Computed values

B20 RuGe, S_Ge center, 1-in-16 replacement by r2SCAN => unit-cell edge length a 4.864 angstrom, average of the 13 shortest interatomic distances from the doping site 2.806 angstrom, per-atom volume change ΔV/V0 0.622 %
orthorhombic Zr3SnN (Cmcm), (1 0 0)-oriented surface, 5.1-Å-thick slab by r2SCAN => surface energy γ 1.9 J/m^2
monoclinic Hf4NbMoC4N2 (C2) by optB88-vdW (remark: doubtful: it includes the strain energy of another functional's geometry) => energy relative to the composition-weighted average of Hf4NbMoN6 and Hf4NbMoC6 in their Amm2 forms -2.089 meV per atom
monoclinic Co3CuAl4 (P2/m), (1 1 0)-oriented surface, 9.2-Å-thick slab by HSE06 (remark: doubtful: it includes the strain energy of another functional's geometry) => surface energy γ 2.0 J/m^2
orthorhombic Sr2Ag (Pnma), (0 0 1)-oriented surface, 11.1-Å-thick slab by HISS => E_vac − EF 2.6 eV
HfTi3Nb2N6 (P4/mmm), Na substituting for Hf, 1 in 4 by PBEsol => substitution energy E_sub 2.4 eV
hexagonal Na8SbSe7 (P-6m2), small pair separation by HSE06 (remark: doubtful) => calculated max. energy gap near EF 0.489 eV
hexagonal NbAuAl (P-6m2), (11-20)-oriented surface, 8.7-Å-thick slab by MS-B86bl (remark: doubtful: the smearing may have much effect on the result) => E_vac − EF 4.5 eV
tetragonal Mg2WPd9 (P4/mmm), V_Mg× center, 48 atoms per supercell by r2SCAN-L => density of states within about 0.4 eV of the Fermi energy 0.735 states/eV per atom
tetragonal Sc4RuPd3 (P4/mmm), Ir_Ru center, 1-in-4 replacement by vdW-DF2 => density of states within about 0.4 eV of the Fermi energy 0.616 states/eV per atom
orthorhombic UCoGe (Pnma), (0 1 0)-oriented surface, 6.5-Å-thick slab by PBEsol => density of states within about 0.2 eV of the Fermi energy 1.673 states/eV per atom, spin polarization near EF 62.46 %, maximum atom-resolved spin moment 1.035 μB
monoclinic NbO2 (P21/c) by r2SCAN => unit-cell edge length a 5.690 angstrom, lattice parameter b 4.844 angstrom, c 5.701 angstrom, volumetric mass density 5.900 g/cm^3, mean distance to the closest neighbouring atom 1.952 angstrom, conventional-cell β 116.5 ° [expt.: NbO2 (I41/a): density = 5.9 g/cm³ (single crystal, 293 K)]
monoclinic ZrTiS2Se2 (P2/m), atomically thin sheet, 2-layer-thick film by HSE06+D3(BJ) => calculated electronic band gap 0.5 eV
hexagonal MoN (P63/mmc) by PBEsol => density of states within about 0.4 eV of the Fermi energy 0.407 states/eV per atom
monoclinic HfS2Cl2 (C2/m) by r2SCAN+D3(BJ) (remark: doubtful) => effective mass of electrons 1.21 m_e
orthorhombic CuCN2 (Cmcm) by MS0 => density of states within about 0.4 eV of the Fermi energy 0.263 states/eV per atom